{"compound": "Fr2K6Te3Se", "space_group": "Fmm2", "method": "DFT-r2SCAN", "remark": "without LO-TO splitting", "highest optical phonon frequency at Γ [cm^-1]": 128}
{"compound": "IrRh₂Al₃", "space_group": "P4/mmm, No. 123", "method": "DFT-PBEsol", "formation energy from the elements [eV/atom]": -1.04}
{"compound": "Ga₂Al₂N₃As", "space_group": "P3m1, No. 156", "system": "at 10 GPa", "method": "DFT-r2SCAN", "cell volume per atom [A^3/atom]": 12.4}
{"compound": "CaCoCu₂", "space_group": "R3m, No. 160", "method": "SOGGA", "cell volume per atom [A^3/atom]": 17.0}
{"compound": "Hf₃ZrSn₂", "space_group": "P4̄m2, No. 115", "method": "DFT-HSE06", "calculated energy band gap [eV]": 0.00}
{"compound": "NiB₄", "space_group": "R3̄m, No. 166", "method": "DFT-HSE06", "C33 [GPa]": 550.5, "C44 [GPa]": 227.6, "ν (Hill average)": 0.223, "v_L (polycrystal) [km s⁻¹]": 10.34, "isotropic aggregate V_S [km s⁻¹]": 6.176, "Debye temperature from elastic constants [K]": 1054}
{"compound": "Ba₃PtO₄", "space_group": "I4/mmm, No. 139", "system": "+1% biaxial strain parallel to (001), zero out-of-plane strain", "method": "BEEF-vdW", "minimum optical phonon frequency ω_min at the Γ point (imaginary modes negative) [cm^-1]": 31.61}
{"compound": "HfIr₂Si₂", "space_group": "I4/mmm, No. 139", "system": "in the HfNi₂Si₂ lattice", "method": "DFT-PBEsol", "remark": "without LO-TO splitting", "highest optical phonon frequency at Γ [cm^-1]": 721}